Calculated properties

* NaCd4As3 (R-3m): r2SCAN formation energy from the elements -0.32 eV atom⁻¹
* NaLiB2H8 (Amm2): PBEsol formation energy from the elements -0.30 eV atom⁻¹